{"formula": "Si3Ge(112) (P-4m2) [diamond structure (110)] on top of LaGaO3(001) (Pnma)", "xc": "r2SCAN+rVV10 with HSE06 band edges", "hole barrier from Si3Ge into LaGaO3 [eV]": 4.41, "electron barrier from LaGaO3 into Si3Ge [eV]": -0.272}
{"formula": "MgCl2(0001) (P-3m1) with a NaScO2(0001) (R-3m) overlayer", "xc": "r2SCAN+rVV10", "work per unit area to separate the interface into two free surfaces [J m-2]": 0.200, "shortest interatomic distance across the interface [angstrom]": 2.88, "interface dipole potential step ΔV [eV]": -0.184}
{"formula": "SnS2(0001) (P-3m1) on top of Cs2O(0001) (R-3m)", "xc": "r2SCAN+rVV10 with HSE06 band edges", "hole barrier from SnS2 into Cs2O [eV]": -1.60, "electron barrier from Cs2O into SnS2 [eV]": -1.58}
{"formula": "vertical CdCl2/HfS3 heterostructure of monolayers", "xc": "HSE06 with r2SCAN's spin-orbit shift", "computed band gap of HfS3 [eV]": 1.94, "computed band gap of CdCl2 [eV]": 5.39}